Simulation summary

Calculations on the etch step *TiI2 + *I → TiI3(g) (the Ti is an adatom, and takes I from the terrace) on Ti(0001) with 0.8 I per nm² on its terrace (1.19 nm² cell) with transition-state theory on rev-vdW-DF2//r²SCAN+rVV10 (remark: not checked against measurements; a higher saddle may lie on the way; its electronic state is in doubt; r2SCAN+rVV10's magnetism here may be an artefact; the products lie above the transition state) yield a log10[k(25 °C)/s⁻¹] for crossing the barrier of 10.4, a log10[k(250 °C)/s⁻¹] for crossing the barrier of 11.3 and a log10[k(600 °C)/s⁻¹] for crossing the barrier of 11.8.
With transition-state theory on ωB97M-V//r²SCAN+rVV10, we obtain for the ligand transfer F* + Hacac → acac* + HF, which hands acac to a top Al atom (originally bonded to 2 O and 2 F) on fluorinated α-Al2O3(0001), with 10.2 F per nm² (1.37 nm² cell) (remark: r2SCAN+rVV10 missed its lab check on barriers; the starting site has a lower form) a log10 of the first-order rate constant in s⁻¹ for reaction of the adsorbed reactant at 150 °C of 4.3, a log10 of the first-order rate constant in s⁻¹ for reaction of the adsorbed reactant at 250 °C of 5.8 and a log10 of the first-order rate constant in s⁻¹ for reaction of the adsorbed reactant at 350 °C of 6.9.
With transition-state theory on HSE06-D3(BJ)//r²SCAN+rVV10, we obtain for the reaction H* + H* → H2(g) (recombinative desorption) at two top atoms that surface each other across a trough (Ge-H and Ge-H) on H-covered Ge(110) (1.36 nm² cell) (remark: r2SCAN+rVV10 missed its lab check on barriers) a lg(k/s⁻¹) at 300 °C of -0.9, a lg(k/s⁻¹) at 400 °C of 1.4 and a lg(k/s⁻¹) at 500 °C of 3.2.
With transition-state theory on HSE06-D3(BJ)//r²SCAN+rVV10, we obtain for the reaction H* + H* → H2(g) (recombinative desorption) with one atom from each of two neighbouring top atoms that aren't dimerised (SiH-H and GeH-H) on hydrogen-passivated silicon (001) surface with 2×1 periodicity (2.36 nm² slab cell) (remark: r2SCAN+rVV10 missed its lab check on barriers; a lower path may exist) a lg(k/s⁻¹) at 400 °C of -4.0, a lg(k/s⁻¹) at 600 °C of 0.0, a lg(k/s⁻¹) at 800 °C of 2.5 and a lg(k/s⁻¹) at 1000 °C of 4.3.
Calculations on the reaction O-Ru(EtCp)* + O3 → O-Ru(EtCpO3)* (oxidant's insertion; following O-H* + Ru(EtCp)(dmpd) → O-Ru(EtCp)* + Hdmpd; the grafted Ru is bonded to one O and one OH of the surface; dmpd = 2,4-dimethylpentadienyl) on silanol-terminated SiO2(101) in the α-cristobalite structure, αOH = 4.9 OH/nm² (single silanols only) (1.63 nm² slab cell) with transition-state theory on r²SCAN+rVV10 (remark: not checked against measurements; a spin crossing wasn't calculated; its electronic state is in doubt; one determinant describes ozone poorly; the surface has already gained unpaired spins) yield a log₁₀ of the first-order rate constant for reaction from the adsorbed state, in s⁻¹, at 100 °C of 2.9, a log₁₀ of the first-order rate constant for reaction from the adsorbed state, in s⁻¹, at 200 °C of 5.1, a log₁₀ of the first-order rate constant for reaction from the adsorbed state, in s⁻¹, at 300 °C of 6.5 and a log₁₀ of the first-order rate constant for reaction from the adsorbed state, in s⁻¹, at 400 °C of 7.5.
Calculations on the reaction Si2H6(g) → SiH3* + SiH3* (dissociative adsorption) at the two atoms of one dimer (bare Si and bare Si) on H-covered silicon (001) surface with 2×1 periodicity, apart from the reaction site, containing one C atom in the nearest like top-layer site not bonded to the reaction site (2.36 nm² slab cell) with transition-state theory on HSE06-D3(BJ)//r²SCAN+rVV10 (remark: r2SCAN+rVV10 missed its lab check on barriers) yield a log₁₀ of the first-order rate constant for reaction from the adsorbed state, in s⁻¹, at 800 °C of 10.6 and a log₁₀ of the first-order rate constant for reaction from the adsorbed state, in s⁻¹, at 1000 °C of 10.8.
With transition-state theory on rev-vdW-DF2//r²SCAN+rVV10, we obtain for the reaction Br* + H* → HBr(g) (recombinative desorption) at two neighbouring rebonded atoms at a step's foot (Si-Br and Ge-H) on otherwise Cl-terminated Si(001)-(2×1) with rebonded SB steps (4.73 nm² slab cell) (remark: r2SCAN+rVV10 missed its lab check on barriers; the products lie above the transition state; the saddle may be that of another motion) a lg(k/s⁻¹) at 400 °C of -1.1, a lg(k/s⁻¹) at 600 °C of 2.4, a lg(k/s⁻¹) at 800 °C of 4.6 and a lg(k/s⁻¹) at 1000 °C of 6.1.
Calculations on the reaction O-Hf(NMe2)3* → O-HfH(NMe2)2* + MeN=CH2 (β-hydride elimination; following O-H* + Hf(NMe2)4 → O-Hf(NMe2)3* + HNMe2; the grafted Hf is bonded to two O of the surface) on hydroxylated monoclinic HfO2(-111), with 2.3 terminal OH and 2.3 bridging OH per nm² (1.31 nm² cell) with transition-state theory on r²SCAN+rVV10 (remark: not checked against measurements; the products lie above the transition state; the saddle may be that of another motion) yield a lg(k/s⁻¹) at 100 °C of -12.4, a lg(k/s⁻¹) at 200 °C of -7.1, a lg(k/s⁻¹) at 300 °C of -3.7 and a lg(k/s⁻¹) at 400 °C of -1.3.
With transition-state theory on HSE06-D3(BJ)//r²SCAN+rVV10 with a ωB97M-V cluster correction, we obtain for the reaction Br* + H* → HBr(g) (recombinative desorption) at two bonded surface atoms (Ge-Br and Sn-H) on otherwise H-covered Ge(110) (1.36 nm² cell) (remark: r2SCAN+rVV10 missed its lab check on barriers; the products lie above the transition state) a lg(k/s⁻¹) at 300 °C of -4.2, a lg(k/s⁻¹) at 400 °C of -1.6 and a lg(k/s⁻¹) at 500 °C of 0.3.
With transition-state theory on rev-vdW-DF2//r²SCAN+rVV10, we obtain for the reaction Ge2H6(g) → GeH3* + GeH3* (dissociative adsorption) at the two atoms of one dimer (bare Si and bare Si) on otherwise hydrogen-terminated silicon (001)-(2×1) with one arsenic atom just below the adsorption site (2.36 nm² slab cell) (remark: r2SCAN+rVV10 missed its lab check on barriers) a log₁₀ of the first-order rate constant for reaction from the adsorbed state, in s⁻¹, at 800 °C of 9.6 and a log₁₀ of the first-order rate constant for reaction from the adsorbed state, in s⁻¹, at 1000 °C of 10.1.
Calculations on the reaction Cl* + H* → HCl(g) (recombinative desorption) at neighbouring atoms of two dimers in one row (Si-Cl and Si-H) on otherwise clean Si0.25Ge0.75 (001) surface with its 2×1 reconstruction (2.51 nm² slab cell) with transition-state theory on RPBE//r²SCAN+rVV10 (remark: r2SCAN+rVV10 missed its lab check on barriers; one random arrangement of the alloy; the products lie above the transition state; the saddle may be that of another motion) yield a lg(k/s⁻¹) at 300 °C of -4.3, a lg(k/s⁻¹) at 400 °C of -1.5 and a lg(k/s⁻¹) at 500 °C of 0.6.
With transition-state theory on RPBE//r²SCAN+rVV10, we obtain for the etch step *IrCl3 + *Cl → IrCl4(g) (the Ir is an adatom, and takes Cl from the terrace) on (111) surface of iridium carrying 1.0 Cl per nm² on the terrace (lateral cell area of 1.02 nm²) (remark: not checked against measurements; the products lie above the transition state) a log10[k(25 °C)/s⁻¹] for crossing the barrier of 3.5, a log10[k(250 °C)/s⁻¹] for crossing the barrier of 7.5 and a log10[k(600 °C)/s⁻¹] for crossing the barrier of 9.6.
With transition-state theory on r²SCAN+rVV10, we obtain for the reaction Ga (adatom) + Si (top layer) → Ga (top layer) + Si (adatom) (an adatom's exchange into the top layer) on clean Si(001)-2×1, strained by +3.0% in its plane (2.51 nm² cell) (remark: not checked against measurements; a bare dimer is flat rather than buckled in some state; on this stretched face a flat dimer may be lower) a lg(k/s⁻¹) at 400 °C of 1.5, a lg(k/s⁻¹) at 600 °C of 4.0, a lg(k/s⁻¹) at 800 °C of 5.6 and a lg(k/s⁻¹) at 1000 °C of 6.7.
Calculations on the reaction CH3* + H* → CH4(g) (recombinative desorption) at two bonded surface atoms (Ga-CH3 and N-H) on (10-10)-oriented GaN with an otherwise clean surface and −3.0% in-plane biaxial strain (1.24 nm² slab cell) with transition-state theory on HSE06-D3(BJ)//r²SCAN+rVV10 (remark: r2SCAN+rVV10 missed its lab check on barriers) yield a lg(k/s⁻¹) at 700 °C of 0.8, a lg(k/s⁻¹) at 900 °C of 2.9 and a lg(k/s⁻¹) at 1100 °C of 4.4.
With transition-state theory on r²SCAN+rVV10, we obtain for the etch step (*N)2(*NH)SiF + HCl(g) + NH3(g) → (*N)2SiClF···*NH2 + NH3(g) (HCl adding across the Si-N back bond (to *NH), with NH3 as the proton's relay) on β-Si3N4(0001) with 6.0 NH2 and 6.0 NH per nm² (1.50 nm² cell) (remark: this method missed its lab check on barriers; a higher saddle may lie on the way; the saddle covers only a later part of the step) a barrier-crossing rate constant from the first point on the reaction path at 25 °C, expressed as log10(k/s⁻¹) of -29.0, a barrier-crossing rate constant from the first point on the reaction path at 250 °C, expressed as log10(k/s⁻¹) of -11.2 and a barrier-crossing rate constant from the first point on the reaction path at 600 °C, expressed as log10(k/s⁻¹) of -1.7.
Calculations on the reaction O-H* + O-InMe2* → (O)2InMe* + CH4 (later ligand exchange; following O-H* + InMe3 → O-InMe2* + CH4; the grafted In is bonded to one O and one OH of the surface) on hydroxylated bixbyite In2O3(111), with 3.4 bridging OH per nm² (1.78 nm² cell) with transition-state theory on RPBE//r²SCAN+rVV10 (remark: r2SCAN+rVV10 missed its lab check on barriers; a lower path may exist) yield a lg(k/s⁻¹) at 100 °C of -2.8, a lg(k/s⁻¹) at 200 °C of 0.6, a lg(k/s⁻¹) at 300 °C of 2.8 and a lg(k/s⁻¹) at 400 °C of 4.4.